First-principles data

| crystal | system | functional | remark | infrared intensity (per cell, summed over both in-plane directions) [km/mol] |
|---|---|---|---|---|
| OH-terminated α-cristobalite SiO2(101) with 4.9 single Si-OH groups per nm² | band of the Hf-O stretch of O bonded to C and Hf (mixed with the skeletal bend at O bonded to C and Hf; one mode per cell) at the reacting site after the step O-HfCl3* + glycol → O-HfCl2(OCH2CH2OH)* + HCl (earlier: HfCl4 binds at O-H and loses Cl as HCl), lateral cell size 1.6 nm² | PBEsol | not checked against measurements; another conformer than in r2SCAN+rVV10; the product may have lower forms; rough, from few k-points | 140 |